First-principles data

LaAu2ZnSi (I-4m2) / r2SCAN meta-GGA / V/N 20 Å³ per atom
Ce2Ta2O7Cl2 (C2/m) / r²SCAN+U / modulus of the chlorine nuclear quadrupole coupling e²Qq/h 6.27 MHz / frequency of the uppermost Cl NQR line 3.39 MHz